First-principles data

We ran PBE on a (001)-oriented surface of rutile VO2 (d_slab = 7.1 Å) and found that its average nearest-neighbour interatomic distance is 1.834 Å, its film thickness t from the outermost nuclear positions is 5.664 Å and its min. internuclear distance is 1.768 Å.
We ran PBEsol on a (11-20)-oriented surface of CoAl (R-3m) (d_slab = 5.4 Å) and found that its average nearest-neighbour interatomic distance is 2.395 Å, its film thickness t from the outermost nuclear positions is 4.232 Å and its min. internuclear distance is 2.328 Å.
When an isolated sheet of SnSb2Se2Te2 (R3m) (layer count 1) is calculated with r2SCAN+rVV10, the average nearest-neighbour interatomic distance is 2.896 Å, the thickness d from the bottommost to the topmost atom is 11.15 Å and the lattice constant a is 4.165 Å.
When an isolated sheet of As4S3Se3 (Cm) (layer count 1) is calculated with PBE+D3(BJ), the average nearest-neighbour interatomic distance is 2.436 Å, the thickness d from the bottommost to the topmost atom is 5.692 Å, the lattice constant a is 3.657 Å and the b-axis length is 9.168 Å.
When a (10-10)-oriented surface of AuCu3Sn4 (P-3m1) (d_slab = 7.2 Å) is calculated with PBEsol, the average nearest-neighbour interatomic distance is 2.566 Å, the film thickness t from the outermost nuclear positions is 5.718 Å and the min. internuclear distance is 2.461 Å.
When a (11-20)-oriented surface of HgZnTe2 (R3m) (d_slab = 6.8 Å) is calculated with PBE, the average nearest-neighbour interatomic distance is 2.689 Å, the film thickness t from the outermost nuclear positions is 5.088 Å and the min. internuclear distance is 2.627 Å.
We ran PBEsol on a (10-11)-oriented surface of trigonal Te (P3_121) (d_slab = 11.6 Å) (remark: doubtful) and found that its average nearest-neighbour interatomic distance is 2.798 Å and its min. internuclear distance is 2.645 Å.
When a (110)-oriented surface of CsCl-type AlRu (d_slab = 6.4 Å) is calculated with PBE, the average nearest-neighbour interatomic distance is 2.580 Å, the film thickness t from the outermost nuclear positions is 4.204 Å and the min. internuclear distance is 2.577 Å.
When a (010)-oriented surface of Sc4AlGaN6 (C2/m) (d_slab = 13.8 Å) is calculated with r2SCAN, the average nearest-neighbour interatomic distance is 2.102 Å, the film thickness t from the outermost nuclear positions is 12.04 Å and the min. internuclear distance is 1.984 Å.
We ran r2SCAN on a (11-20)-oriented surface of AlBNSb (P3m1) (d_slab = 5.1 Å) and found that its average nearest-neighbour interatomic distance is 1.760 Å, its film thickness t from the outermost nuclear positions is 4.273 Å and its min. internuclear distance is 1.401 Å.
We ran PBEsol on the (10-11) surface of GeSb2Te4 (R-3m) (11.3 Å film) and found that its average nearest-neighbour interatomic distance is 2.849 Å, its film thickness t from the outermost nuclear positions is 11.07 Å and its min. internuclear distance is 2.696 Å.
When a (100)-oriented surface of güggenite (MgCu2O3) (d_slab = 6.1 Å) is calculated with PBE, the average nearest-neighbour interatomic distance is 1.902 Å, the film thickness t from the outermost nuclear positions is 4.151 Å and the min. internuclear distance is 1.836 Å.